At the DFT (r2SCAN) level, monoclinic ordered Ba0.125Sr0.875Pb2 (Pm) (remark: doubtful: it includes the strain energy of another functional's geometry) shows a ΔHf of -0.52 eV/atom.

At the hybrid DFT (HSE06) level, orthorhombic ordered BeTe0.75Se0.25 (Amm2) (+2% (010) biaxial strain) shows a theoretical lowest direct bandgap of 2.456 eV, a strain energy of 5.844 meV atom⁻¹ and an avg. in-plane stress (+ = tension) of 2.086 GPa.

According to M08-SO, tetragonal GaAl4As4Sb (I-4m2) has a theoretical Eg of 3.42 eV.

At the PET-OMat-S (machine-learned potential) level, hexagonal Ta2Nb3CN4 (P-6m2) shows a ΔHf of -1.01 eV/atom.

According to BLYP, rhombohedral ordered Mg0.75Zn0.25Se (R-3m) (10 GPa) has a V/N of 18.8 Å³ per atom.

At the HISS level, V3Cr (P4/mmm) shows a V/N of 12.4 Å³ per atom.

At the PET-OMat-S (machine-learned potential) level, triclinic LuMoO4Cl (P-1) (+1% (001) biaxial strain) shows a strain energy of 1.644 meV atom⁻¹ and an avg. in-plane stress (+ = tension) of 1.479 GPa.

According to PET-OMat-S (machine-learned potential), tetragonal CuGa2Te4 (P-42m) (remark: without LO-TO splitting) has a highest optical phonon frequency at Γ of 215 1/cm.

At the r²SCAN+D3(BJ)-ATM level, monoclinic RbGaBr3 (C2/m) shows a mean electronic dielectric constant ε∞ of 2.867 and an orientationally averaged refractive index in the long-wavelength limit of 1.693.

According to DFT-PBEsol, hexagonal AlRh6Si4 (P-6m2) has a compression modulus of 224 GPa.

At the PET-OMat-S (machine-learned potential) level, SnPb3STeSe2 (Pmm2) (+2% uniaxial strain along [100]) shows a strain energy of 1.624 meV atom⁻¹ and a tension-positive uniaxial stress of 0.864 GPa.

At the HISS level, La2AlSi2 (Immm) shows a theoretical Eg of 0.00 eV.